Calculated properties

the Σ25 (534)[11-2] symmetric tilt grain boundary in fcc Al was studied in DFT (r2SCAN), where its nearest-neighbour Al–Al spacing (minimum) equals 2.65 angstrom.